When monoclinic Ca3Ga3Ni [C2/m] is calculated with r²SCAN, the imaginary part of the interband dielectric function at 3 eV is 6.4 and the imaginary part of the interband dielectric function at 5 eV is 5.0.

We ran r²SCAN on La2OsAgC [P4/mmm] and found that its imaginary part of the interband dielectric function at 0.5 eV is 20, its imaginary part of the interband dielectric function at 0.75 eV is 14, its imaginary part of the interband dielectric function at 1 eV is 21, its imaginary part of the interband dielectric function at 1.25 eV is 22, its imaginary part of the interband dielectric function at 1.5 eV is 21 and its imaginary part of the interband dielectric function at 2 eV is 17.

When monoclinic Al3Mg2Si2 [C2/m] is calculated with r²SCAN, the imaginary part of the interband dielectric function at 0.5 eV is 71, the imaginary part of the interband dielectric function at 0.75 eV is 57, the imaginary part of the interband dielectric function at 1 eV is 48, the imaginary part of the interband dielectric function at 1.25 eV is 47, the imaginary part of the interband dielectric function at 1.5 eV is 57 and the imaginary part of the interband dielectric function at 2 eV is 36.

When tetragonal AuCaRhSi2 [I-4m2] is calculated with r²SCAN, the imaginary part of the interband dielectric function at 0.5 eV is 55, the imaginary part of the interband dielectric function at 0.75 eV is 51, the imaginary part of the interband dielectric function at 1 eV is 35, the imaginary part of the interband dielectric function at 1.25 eV is 24, the imaginary part of the interband dielectric function at 1.5 eV is 14 and the imaginary part of the interband dielectric function at 2 eV is 9.0.

When tetragonal CuFe2Rh [I4/mmm] is calculated with r²SCAN, the imaginary part of the interband dielectric function at 3 eV is 15 and the imaginary part of the interband dielectric function at 5 eV is 6.9.

When rhombohedral CaMgPd4Sn2 [R-3m] is calculated with r²SCAN, the imaginary part of the interband dielectric function at 3 eV is 7.1 and the imaginary part of the interband dielectric function at 5 eV is 5.9.

We ran r²SCAN on tetragonal CrNi2Pt [P4/mmm] and found that its imaginary part of the interband dielectric function at 0.5 eV is 72, its imaginary part of the interband dielectric function at 0.75 eV is 41, its imaginary part of the interband dielectric function at 1 eV is 32, its imaginary part of the interband dielectric function at 1.25 eV is 31, its imaginary part of the interband dielectric function at 1.5 eV is 31 and its imaginary part of the interband dielectric function at 2 eV is 43.

When monoclinic AuGa2La2 [C2/m] is calculated with r²SCAN, the imaginary part of the interband dielectric function at 3 eV is 8.8 and the imaginary part of the interband dielectric function at 5 eV is 8.3.